According to PET-MAD-S 1.6+D3(BJ) (machine-learned potential), monoclinic In3GaTeSe3 [Pm, monoclinic] ((001) in-plane biaxial strain of -2.25%, no out-of-plane cell relaxation) has a strain energy of 9.020 meV per atom and a mean in-plane stress (negative in compression) of -2.298 GPa.
According to PET-OMat-S (machine-learned potential), tetragonal Cu2GaInSe4 [I-4, tetragonal] (biaxially strained by +1.2% in the (001) plane) has a strain energy of 1.295 meV per atom and a mean in-plane stress (negative in compression) of 0.725 GPa.
According to rigid-ion Morse (force field), orthorhombic Mg2Zn3O5 [Imm2, orthorhombic] (biaxially strained by -2.25% in the (001) plane) has a strain energy of 3.053 meV per atom and a mean in-plane stress (negative in compression) of -1.945 GPa.
At the Tersoff (force field) level, rhombohedral GeSi4 [R-3m, rhombohedral] (+5.4% [11-20]/[1-100] shear strain) shows a strain energy of 10.86 meV per atom and a τ of 3.120 GPa.
At the Tersoff (force field) level, monoclinic GeSi3 [Cm, monoclinic] (biaxially strained by -3% in the (001) plane) shows a strain energy of 25.08 meV per atom and a mean in-plane stress (negative in compression) of -6.673 GPa.
At the GFN1-xTB (tight binding) level, monoclinic InGaAlP3 [Cm, monoclinic] (biaxially strained by +1.6% in the (100) plane) shows a strain energy of 4.861 meV per atom and a mean in-plane stress (negative in compression) of 2.102 GPa.
At the DFT (LDA) level, wurtzite MgTe [P63mc] (+2% biaxial strain in the (0001) plane) shows a strain energy of 4.696 meV per atom and a mean in-plane stress (negative in compression) of 1.177 GPa.
According to PET-OMat-S (machine-learned potential), tetragonal Ga4AlAs5 [I-4, tetragonal] ((001) in-plane biaxial strain of -2.4%, no out-of-plane cell relaxation) has a strain energy of 12.70 meV per atom and a mean in-plane stress (negative in compression) of -3.756 GPa.
According to DFT-PBEsol, cubic Li2RhGa [F-43m, cubic] (biaxially strained by -1.5% in the (001) plane) (remark: doubtful) has a strain energy of 2.080 meV per atom.
According to DFT-PBE, orthorhombic Ga2TeS [Ima2, orthorhombic] (biaxially strained by -0.75% in the (001) plane) has a strain energy of 0.413 meV per atom and a mean in-plane stress (negative in compression) of -0.317 GPa.
At the MACE-MPA-0 (machine-learned potential) level, monoclinic Pd2Ni2GeSi3 [Pm, monoclinic] (biaxially strained by +0.75% in the (001) plane) shows a strain energy of 0.914 meV per atom and a mean in-plane stress (negative in compression) of 1.384 GPa.
According to PET-OMAD-S (machine-learned potential), TaNb3C2N2 [Pmm2] (+1.5% biaxial strain in the (001) plane) has a strain energy of 9.374 meV per atom and a mean in-plane stress (negative in compression) of 8.960 GPa.
At the DFT (LDA) level, an atomically thin sheet of SnGeBi4Te8 (εyy = +2%, other strain components zero, y in-plane and ⊥ shortest lattice vector) shows a strain energy of 2.437 meV per atom and a uniaxial stress (tension positive) of 1.695 N/m.
According to SCAN, cubic In4AsN3 [P-43m, cubic] (+1.5% [111] uniaxial strain) has a strain energy of 1.122 meV per atom and a uniaxial stress σ (positive in tension) of 1.790 GPa.
At the r²SCAN+D3(BJ) level, trigonal SnPtS2Se2 [P3m1, trigonal] (+1.2% [1-100] uniaxial strain) shows a strain energy of 1.297 meV per atom and a uniaxial stress σ (positive in tension) of 1.563 GPa.
At the Tersoff (force field) level, Ge3Si [P-4m2] (+4.5% shear strain between [100] and [001]) shows a strain energy of 9.402 meV per atom and a τ of 3.039 GPa.
According to GFN1-xTB (tight binding), monoclinic InGa2Al3P6 [Cm, monoclinic] (+0.8% [001] uniaxial strain) has a strain energy of 0.293 meV per atom and a uniaxial stress σ (positive in tension) of 0.531 GPa.
According to MACE-MPA-0 (machine-learned potential), monoclinic Cr3SnO8 [C2/m, monoclinic] (biaxially strained by +0.75% in the (001) plane) has a strain energy of 0.832 meV per atom and a mean in-plane stress (negative in compression) of 1.616 GPa.
According to rigid-ion Morse (force field), monoclinic Sn2GeSiO8 [P2/m, monoclinic] (biaxially strained by +3% in the (001) plane) has a strain energy of 21.98 meV per atom and a mean in-plane stress (negative in compression) of 10.93 GPa.
At the DFT-PBEsol level, orthorhombic CdCO [I212121, orthorhombic] (biaxially strained by +1% in the (001) plane) shows a strain energy of 0.125 meV per atom and a mean in-plane stress (negative in compression) of 0.248 GPa.
At the DFT-PBEsol level, orthorhombic Sc6GaN7 [Immm, orthorhombic] ((100) in-plane biaxial strain of +1%, no out-of-plane cell relaxation) shows a strain energy of 3.331 meV per atom and a mean in-plane stress (negative in compression) of 5.069 GPa.
According to PET-OMAD-S (machine-learned potential), BaPbO3 [Imma] (+1% uniaxial strain along [100], other dimensions held) has a strain energy of 0.830 meV per atom and a uniaxial stress σ (positive in tension) of 1.677 GPa.
At the PET-MAD-S 1.6 (machine-learned potential) level, 27R-SiC (-0.8% [11-20] uniaxial strain) shows a strain energy of 0.893 meV per atom and a uniaxial stress σ (positive in tension) of -3.466 GPa.
According to DFT-PBE, rhombohedral NaInS2 [R-3m, rhombohedral] (biaxially strained by +1.2% in the (0001) plane) has a strain energy of 1.969 meV per atom and a mean in-plane stress (negative in compression) of 1.371 GPa.